{"compound": "orthorhombic FeGeSi", "space_group": "Ima2", "method": "DFT-PBEsol", "total magnetic moment per atom [μB/atom]": 0.33}
{"compound": "CoIr2", "space_group": "P-3m1", "method": "DFT-PBEsol", "remark": "doubtful", "total magnetic moment per atom [μB/atom]": 0.48}
{"compound": "tetragonal MnCoAl2(110) surface", "space_group": "P4/mmm", "system": "4.0 Å thick layer", "method": "DFT-PBEsol", "total magnetic moment per atom [μB/atom]": 0.65}
{"compound": "orthorhombic NbV2SnO8", "space_group": "Immm", "method": "DFT-r2SCAN", "total magnetic moment per atom [μB/atom]": 0.25}
{"compound": "monoclinic H4MnO2Cl2", "space_group": "C2/m", "method": "optB86b-vdW", "remark": "not the ground state", "total magnetic moment per atom [μB/atom]": 0.56}
{"compound": "orthorhombic MnAlO2Cl2", "space_group": "Pmm2", "method": "rVV10", "total magnetic moment per atom [μB/atom]": 0.67}
{"compound": "NiAs-type CrTe", "space_group": "P63/mmc", "system": "(11-20) surface, 4.0 Å film", "method": "DFT-PBEsol", "remark": "doubtful", "total magnetic moment per atom [μB/atom]": 1.98}
{"compound": "orthorhombic PtNi2(001) surface", "space_group": "Immm", "system": "7.7 Å thick layer", "method": "DFT-PBEsol", "total magnetic moment per atom [μB/atom]": 0.60}